Simulation summary

A full inhibitor layer of 1-octanethiol (bound by OctSH → C8H17S* + ½ H2) on bare W(110) (1.48 nm² cell, 6.1 molecules per nm²) was studied in rev-vdW-DF2//r2SCAN+rVV10 (remark: r2SCAN+rVV10 missed its lab check on layers' densities and losses), where its mean reaction energy, ΔE_rxn, per molecule equals -2.74 eV and its reaction energy of putting back the most weakly held molecule equals -3.02 eV.
A full inhibitor layer of aniline (bound by aniline → C6H6N* + H*, opening a bond of the surface) on Si(100)-(2×1), with one H on each dimer atom (1.18 nm² cell, 3.4 molecules per nm²) was studied in rev-vdW-DF2//r2SCAN+rVV10 (remark: r2SCAN+rVV10 missed its lab check on layers' densities and losses; this layer may not form), where its mean reaction energy, ΔE_rxn, per molecule equals -0.55 eV and its reaction energy of putting back the most weakly held molecule equals -0.43 eV.
A full inhibitor layer of acetone (bound by acetone → C3H5O* + ½ H2) on Mo (110), bare (4.6 molecules per nm² in a 1.54 nm² surface cell) was studied in optB88-vdW//r2SCAN+rVV10 (remark: r2SCAN+rVV10 missed its lab check on layers' densities and losses), where its mean reaction energy, ΔE_rxn, per molecule equals -1.56 eV and its reaction energy of putting back the most weakly held molecule equals -1.15 eV.
A full inhibitor layer of aniline (bound by aniline + OH* → C6H6N* + H2O) on hydroxylated m-ZrO2(-111) with 4.5 × 10¹⁴ bridging OH/cm² (2.3 molecules per nm² in a 1.33 nm² surface cell) was studied in r2SCAN+rVV10 (remark: this method missed its lab check on layers' densities and losses), where its mean reaction energy, ΔE_rxn, per molecule equals 0.01 eV and its reaction energy of putting back the most weakly held molecule equals -0.02 eV.